Calculated properties

Calculations on yttrium scandium phosphide (Y2ScP3) (space group No. 164) with r2SCAN yield a L* of 67, a colour parameter a* of 0.00, a b* value of 1 and a chroma (C*ab) of 1. Calculations on potassium calcium protactinium sulfide (K2CaPaS4) (space group No. 10) with r²SCAN+rVV10 yield a modulus of the Pa atomic spin moment with SO coupling of 0.84 Bohr magnetons. Calculations on strontium scandium antimonide (Sr3ScSb3) (space group No. 14) with r²SCAN+rVV10 shifted to the HSE06 gap yield a refractive index at 589 nm at 36° to the c axis of 3.65, a 589 nm refractive index along an indicatrix axis inclined at 45° to a of 4.13 and a b-axis refractive index at 589 nm of 4.26. With r2SCAN, we obtain for La4Rh2Sn (space group Cc) a plasma energy ħω_p of 1.27 eV, an RMS Fermi velocity of 1.73 ×10⁵ m/s, a product of electrical resistivity ρ and carrier mean free path λ of 56.0 ×10⁻¹⁶ Ω m², a minimum plasma frequency of 1.02 eV, a maximum plasma energy ħω_p of 1.43 eV and a figure of merit ρλ along the optimal transport axis of 45.6 ×10⁻¹⁶ Ω m². Calculations on intermetallic La2AgAu4Ga3 (space group No. 115) with r2SCAN yield a number of electrons in occupied 5d states per Au atom of 9.6, a centre of gravity of the occupied Au 5d states with respect to the Fermi energy of -5.01 eV, a number of electrons in occupied 4s states per Ga atom of 1.3, a centre of gravity of the occupied Ga 4s states with respect to the Fermi energy of -6.50 eV, a number of electrons in occupied 4p states per Ga atom of 2.4 and a centre of gravity of the occupied Ga 4p states with respect to the Fermi energy of -2.90 eV. Calculations on C12H14CoN4O5Se2 (space group No. 2) with r²SCAN+rVV10 yield a shear modulus G of 6.5 GPa, a modulus of elasticity in tension of 17.6 GPa, a Poisson ratio (ν) of 0.35, a ρ_calc of 2.10 g/cm3, an inverse volume compressibility of 15.4 GPa and a universal anisotropy factor AU of 5.8. Calculations on copper selenate (space group No. 11) with r2SCAN yield an electron effective mass m* of 8.80 mₑ. Calculations on scandium hafnium tungsten oxide (ScHfWO6) (space group No. 102) with r²SCAN+U yield a volume per atom of 12.0 Å³ per atom. Calculations on nickel silver oxide (Ni3AgO) (space group No. 221) with r2SCAN yield a Vzz at the O nucleus of 0.16 ×10²¹ V/m², a quadrupole asymmetry parameter for oxygen of 0.00, an absolute value of eQV_zz/h at the oxygen nucleus of 0.101 MHz and a maximum oxygen nuclear quadrupole resonance (NQR) frequency of 0.030 MHz. With r2SCAN, we obtain for BPSe4 (space group No. 82) an energy separation ΔE to the next valence band of 0.57 eV. With r²SCAN+rVV10, we obtain for calcium gallium bromide (CaGa2Br6) (space group No. 146) an electron effective mass in the ab plane of 0.79 mₑ and an effective mass of electrons along the crystallographic c axis of 3.8 mₑ. Calculations on thallium lead chloride (Tl6PbCl8) (space group No. 148) with r²SCAN+rVV10 yield a mean Bader basin volume V_Bader of Tl of 30.8 Å³, a mean Bader basin volume V_Bader of Pb of 22.7 Å³ and a mean Bader basin volume V_Bader of Cl of 31.1 Å³.